At the DFT (PBEsol) level, Ru2B3 (10-10) (P63/mmc, no. 194) (7.5 Å thick) shows a ⟨dNN⟩ of 1.992 Å, a vertical distance between the film's topmost and bottommost nuclei of 5.651 Å and a shortest interatomic distance d_min of 1.752 Å.

At the DFT (PBE) level, the (100) surface of SnSi (I-4m2) (10.7 Å film) shows a ⟨dNN⟩ of 2.745 Å, a vertical distance between the film's topmost and bottommost nuclei of 8.202 Å and a shortest interatomic distance d_min of 2.715 Å.

At the PBE+D3(BJ) level, a 2D sheet of BiSbTe3 (P2/m, no. 10) (number of layers: 3) shows a ⟨dNN⟩ of 3.046 Å, a geometric thickness (center to center of the outermost atoms) of 27.68 Å and an average layer spacing d_avg of 10.09 Å.

According to DFT (PBEsol), InAl2As2Sb (0 1 0) (Imm2, no. 44) (8.5 Å thick) has a ⟨dNN⟩ of 2.527 Å, a vertical distance between the film's topmost and bottommost nuclei of 6.985 Å and a shortest interatomic distance d_min of 2.442 Å.

At the DFT (PBE) level, Na6SbBi (11-20) (P-6m2, no. 187) (5.4 Å thick) shows a ⟨dNN⟩ of 3.102 Å, a vertical distance between the film's topmost and bottommost nuclei of 3.281 Å and a shortest interatomic distance d_min of 3.018 Å.

At the DFT (PBEsol) level, the (001) surface of SnTe2 (Pa-3) (3.7 Å film) shows a ⟨dNN⟩ of 2.798 Å, a vertical distance between the film's topmost and bottommost nuclei of 0.007 Å and a shortest interatomic distance d_min of 2.735 Å.

According to DFT (PBE), the (11-20) surface of TaNbN2 (P-6m2) (6.0 Å film) has a ⟨dNN⟩ of 2.072 Å, a vertical distance between the film's topmost and bottommost nuclei of 4.399 Å and a shortest interatomic distance d_min of 2.008 Å.

At the DFT (PBEsol) level, HfGeO4 (1 0 0) (Cmmm, no. 65) (6.5 Å thick) shows a ⟨dNN⟩ of 1.881 Å, a vertical distance between the film's topmost and bottommost nuclei of 6.247 Å and a shortest interatomic distance d_min of 1.761 Å.

According to rVV10, a 2D sheet of GeSb2Se2Te2 (R3m, no. 160) (number of layers: 2) has a ⟨dNN⟩ of 2.913 Å, a geometric thickness (center to center of the outermost atoms) of 24.64 Å and an average layer spacing d_avg of 13.69 Å.

According to DFT (r2SCAN), ordered In0.75Ga0.25P (0 1 0) (Cm, no. 8) (4.1 Å thick) has a ⟨dNN⟩ of 2.390 Å, a vertical distance between the film's topmost and bottommost nuclei of 3.050 Å and a shortest interatomic distance d_min of 2.289 Å.

At the DFT (PBEsol) level, Cd2Al5 (1 0 0) (I4/mmm, no. 139) (7.4 Å thick) shows a ⟨dNN⟩ of 2.807 Å, a vertical distance between the film's topmost and bottommost nuclei of 6.245 Å and a shortest interatomic distance d_min of 2.713 Å.

According to DFT (PBEsol), CdSnP2 (11-20) (P3m1, no. 156) (6.2 Å thick) has a ⟨dNN⟩ of 2.474 Å, a vertical distance between the film's topmost and bottommost nuclei of 4.725 Å and a shortest interatomic distance d_min of 2.401 Å.

According to DFT (PBEsol), MgCdZn2Te4 (0 1 0) (Cm, no. 8) (4.4 Å thick) has a ⟨dNN⟩ of 2.609 Å, a vertical distance between the film's topmost and bottommost nuclei of 2.896 Å and a shortest interatomic distance d_min of 2.553 Å.

According to DFT (r2SCAN), the (11-20) surface of RbAsF6 (R-3) (11.4 Å film) has a ⟨dNN⟩ of 1.892 Å, a vertical distance between the film's topmost and bottommost nuclei of 10.23 Å and a shortest interatomic distance d_min of 1.734 Å.

At the PBE+D3(BJ) level, a sheet of W2MoS3Se3 (Cm) (1 layer) shows a ⟨dNN⟩ of 2.446 Å, a geometric thickness (center to center of the outermost atoms) of 3.445 Å, a unit-cell parameter a of 3.221 Å and a cell parameter along the b axis of 16.71 Å.

According to DFT (PBE), AgAl3 (0 1 0) (C2/m, no. 12) (4.4 Å thick) has a ⟨dNN⟩ of 2.772 Å, a vertical distance between the film's topmost and bottommost nuclei of 2.963 Å and a shortest interatomic distance d_min of 2.752 Å.